First-principles data

When cubic N7Y8 (Fm-3m) is calculated with r2SCAN, the resistivity at 300 K of a square wire 8 nm wide in r2SCAN is 68.1 μΩ cm.

When orthorhombic Co6Mn2Si3Ti (Immm) is calculated with r2SCAN, the bulk modulus is 227 GPa.

We ran r²SCAN+rVV10 on tetragonal BeBr4Pb (I4_1/amd) and found that its calculated band gap is 3.95 eV.

We ran r²SCAN+U+rVV10 on rhombohedral CaCl6Ti (R-3) and found that its shear modulus is 16 GPa and its Young's modulus is 39 GPa.